Within r2SCAN ΔSCF on r2SCAN+rVV10 geometries, a surface Al atom (bonded to 4 O, and to Cl of the adsorbate; 1.0 Å below the adsorbate-free surface's top heavy atom) beside reacted HfCl4 (split into Cl3Hf (on Al and O) and Cl (on Al)) on bare amorphous Al2O3 (coverage 0.90 per nm²) (remark: its lab check passed, but had no case like this; one small patch, and a learned potential made the glass; other products may be lower) is found to have an Al 2p3/2 chemical shift referenced to the substrate's own Al 2p3/2 line of 0.35 eV, an initial-state contribution to the substrate-referenced aluminum 2p3/2 binding-energy shift of 0.42 eV and an Al 2p3/2 final-state shift vs. the substrate line of -0.07 eV. Within PBEsol ΔSCF on r2SCAN+rVV10 geometries, a surface Al atom (bonded to 6 Ni and 3 Al, and to O of the adsorbate; 0.2 Å above the adsorbate-free surface's top heavy atom) beside intact adsorbed Ti(OMe)4 on clean NiAl(110) (at a coverage of 1.08/nm²) (remark: its lab check passed, but had no case like this) is found to have an Al 2p3/2 chemical shift referenced to the substrate's own Al 2p3/2 line of 0.32 eV. Within RPBE ΔSCF on r2SCAN+rVV10 geometries, a surface Al atom (bonded to 6 Ru and 4 Al, and to Cl of the adsorbate; 0.1 Å below the adsorbate-free surface's top heavy atom) beside reacted TaCl5 (split into Cl4Ta (on Al and Ru) and Cl (on Al and Ru)) on clean RuAl(110) (at a coverage of 1.00/nm²) (remark: its lab check passed, but had no case like this; other products may be lower) is found to have an Al 2p3/2 chemical shift referenced to the substrate's own Al 2p3/2 line of 0.73 eV. Within r2SCAN ΔSCF on r2SCAN+rVV10 geometries, a surface Al atom (bonded to 3 N, and to C of the adsorbate; 0.1 Å above the adsorbate-free surface's top heavy atom; one of 2 alike) beside reacted GaMe3 (split into CH3Ga (on Al and N) and 2 × CH3 (on Al)) on clean AlN(10$\bar{1}$0) (at a coverage of 1.08/nm²) (remark: its lab check passed, but had no case like this; other products may be lower) is found to have an Al 2p3/2 chemical shift referenced to the substrate's own Al 2p3/2 line of -0.04 eV, an initial-state contribution to the substrate-referenced aluminum 2p3/2 binding-energy shift of -0.15 eV and an Al 2p3/2 final-state shift vs. the substrate line of 0.11 eV. An Al atom (bonded to O and 2 C, and to O of the surface) of intact adsorbed AlMe2(OiPr) on dried amorphous SiO$_{2}$ surface with strained, exposed Si and a free OH density of 1.4 nm⁻² (at a coverage of 0.69/nm²) was studied in HSE06 ΔSCF on r2SCAN+rVV10 geometries (remark: not checked against measurements; one small patch, and a learned potential made the glass; the surface is metastable, as it has a lower form; at best metastable, as a reacted form is lower), where its Al 2p3/2 core-electron binding energy shift (ΔCEBE) from Al attached to O and 2 C in gaseous (CH3)2AlOCH(CH3)2 equals 0.36 eV.